First-principles data

## [In(NH3)(H2O)5]3+ cation in aqueous media, octahedral, singlet
ωB97M-V/SMD//B3LYP-D4 with no outer waters results
Wiberg bond order from In to ammonia: 0.43
lowest Wiberg bond order from In to water: 0.31
highest Wiberg bond order from In to water: 0.32